Task: estimate the PET-MAD-S 1.6 (machine-learned potential) result for vacancy-ordered double perovskite Cs2SnCl6 (Fm-3m) (-0.75% biaxial strain in the (001) plane).
Answer: strain energy Es 0.281 meV atom⁻¹ and mean in-plane stress σ∥ (positive = tensile) -0.160 GPa

Task: estimate the vdW-DF2 result for RuCuAl (F-43m) (+3% biaxial strain in the (111) plane).
Answer: strain energy Es 6.510 meV atom⁻¹ and mean in-plane stress σ∥ (positive = tensile) 2.171 GPa

Task: estimate the EAM (force field) result for FePt2Ni (Cmmm, #65) (biaxial ε∥ = +2%, (001) plane).
Answer: strain energy Es 8.370 meV atom⁻¹ and mean in-plane stress σ∥ (positive = tensile) 5.327 GPa

Task: estimate the r2SCAN result for C40 CrSi2 (biaxial ε∥ = -2.25%, (0001) plane).
Answer: strain energy Es 18.63 meV atom⁻¹ and mean in-plane stress σ∥ (positive = tensile) -12.02 GPa

Q: What does GFN1-xTB (tight binding) give for ordered Si0.5Ge0.5 (R3m, #160) (biaxial ε∥ = +0.8%, (0001) plane)?
A: The strain energy Es is 1.397 meV atom⁻¹ and the mean in-plane stress σ∥ (positive = tensile) is 1.206 GPa.

Task: estimate the PBE result for Si6GeC5 (P31m) (-2% biaxial strain in the (0001) plane) (remark: doubtful).
Answer: strain energy Es 15.41 meV atom⁻¹

Q: What does PET-OMat-S (machine-learned potential) give for RhCo7 (C2/m) (-2% uniaxial strain along [001])?
A: The strain energy Es is 3.395 meV atom⁻¹ and the uniaxial stress (tension positive) is -4.684 GPa.

Q: What does SevenNet-l3i5 (machine-learned potential) give for ScGaO3 (R32) (-2.4% biaxial strain in the (0001) plane)?
A: The strain energy Es is 14.52 meV atom⁻¹ and the mean in-plane stress σ∥ (positive = tensile) is -8.964 GPa.